Computed values

An O atom (bonded to 4 Zn; to 5 Zn without the defect; 2.49 Å from the defect) at an O vacancy (charge +2; the missing O was bonded to 4 Zn; nearest metals Zn at 2.1 Å, Zn at 2.5 Å, Zn at 2.6 Å, Zn at 2.7 Å and Zn at 3.7 Å) in amorphous In-Zn-O with In:Zn = 1:5 was studied in DFT-r2SCAN (remark: such values missed their lab check; a learned potential made the glass; includes a lasting rearrangement of the glass), where its quadrupole coupling C_Q of ¹⁷O equals 5.89 MHz and its field-gradient asymmetry η equals 0.32. Ga2Mg5 (Ibam) (r2SCAN structure, axes c < a < b) was studied in DFT-PBEsol, where its ballistic conductance per area (across the (111) plane) equals 0.512 ×10¹⁵ S/m². Within r2SCAN+rVV10, HfO2(-111) (monoclinic phase, bare surface) (1.31 nm² cell) is found to have a highest occupied level of the slab (relative to vacuum) of -6.86 eV and a lowest unoccupied level of the slab (relative to vacuum) of -2.30 eV. Within ωB97X-D3(BJ), the gas-phase silylation Nb((CH3)3CN)(N(CH3)2)3 + Si2H6 → Nb((CH3)3CN)(N(CH3)2)2(SiH3) + SiH3N(CH3)2 is found to have a Nb-Si distance (new bond in the first product) of 2.62 Å, a Nb-Si Mayer bond order (new bond in the first product) of 0.87, a Hirshfeld charge on the Nb in the first product of 0.67 e, a Si-N distance (new bond in the second product) of 1.72 Å, a Si-N Mayer bond order (new bond in the second product) of 1.11 and a Hirshfeld charge on the Si in the second product of 0.34 e. Within PBEsol on HSE06 geometries, Si replacing N in w-AlN (charge +1, spin 1, about Cs symmetry, nucleus: Al with 4 N at 1.86 to 2.27 Å and 1 Si at 2.41 Å, 2.41 Å from the atom with the most spin) (remark: the isotropic part lacks core polarization) is found to have an isotropic ²⁷Al hyperfine coupling a of -0.63 MHz and an axial ²⁷Al hyperfine coupling b (A∥ = a + 2b) of 6.25 MHz. Within ωB97X-D3(BJ), gaseous PbF2 (name: lead difluoride) is found to have a Hirshfeld charge on the Pb atom of 0.73 e and a Hirshfeld charge on each F atom of -0.36 e. Within DFT-r2SCAN, an O atom (bonded to 2 In and 1 Zn; 3.25 Å from the defect) at interstitial H (charge -1; as a hydroxyl; nearest metals Ga at 2.4 Å, Zn at 2.7 Å, In at 2.7 Å, In at 2.9 Å and Ga at 2.9 Å) in amorphous InGaZnO4 with a low mass density of 4.75 g cm⁻³ (remark: such values missed their lab check; a learned potential made the glass; it may ionize in a larger cell; metals trap two of the electrons, and in HSE06 such forms are almost never as stable as charge +1) is found to have a quadrupole coupling C_Q of ¹⁷O of 5.05 MHz and a field-gradient asymmetry η of 0.44. substitutional Ti at the Mo site 1.7 Å below the Si-terminated (10-11) surface of hexagonal MoSi2 was studied in BEEF-vdW on rescaled rev-vdW-DF2 geometries (remark: the same calculation in rev-vdW-DF2 missed its lab check on pure metals), where its substitution energy (Ti taken from solid Ti, Mo returned to solid Mo) equals -0.43 eV and its segregation energy (from the like site 4.6 Å deep, negative if this site is favored) equals -0.18 eV.